DFT results

- nickeline (NiAs) in P63/mmc, +2.25% biaxial strain in the (0001) plane, other dimensions held: r²SCAN lowest optical phonon at the zone centre (negative if imaginary) 84.41 cm⁻¹
- Pb3Sn3S2Se4 in P-3m1: PET-OMat-S (machine-learned potential) (remark: without LO-TO splitting) top optical phonon 215 cm⁻¹
- rhombohedral BaTaP2 in R-3m, #166: GGA-PBEsol lowest optical phonon at the zone centre (negative if imaginary) 80.36 cm⁻¹
- orthorhombic TaMoW6 in Cmmm, #65: LDA (VWN) (remark: doubtful) density of states within about 0.2 eV of the Fermi level 0.414 states/eV per atom
- RuSe4 in C2/m: r2SCAN+rVV10 volume 21 Å³ per atom
- tetragonal Sc5Sb4S in I4/mmm, #139: GGA-PBEsol volume 23 Å³ per atom
- monoclinic Sn2SeSO10 in C2, #5, external pressure of 4.5 GPa: HSE volume 13 Å³ per atom
- HfPt2Se4Te2 in Cm, +1% biaxial strain in the (001) plane: SCAN+rVV10 (remark: doubtful: the gap is so narrow that the bands may be crossed or inverted) computed band gap 0.1 eV